(cyclopentadienyl)trimethoxohafnium adsorbed on a full inhibitor layer of (dimethylamino)trimethylsilane (bound by SiMe3(NMe2) → SiC5H14N* + ½ H2; 2.0 per nm²), less one molecule per cell, on clean W(110) surface (1.48 nm² cell) was studied in r2SCAN+rVV10, where its shortest O–W distance between the molecule and the surface (O in the molecule, W in the surface) equals 2.07 Å, its shortest Hf–W distance between the molecule and the surface (Hf in the molecule, W in the surface) equals 2.77 Å, its height of the precursor Hf atom above the topmost heavy atom of the undisturbed layer equals -2.4 Å and its Bader net charge of the adsorbate equals -0.66 e.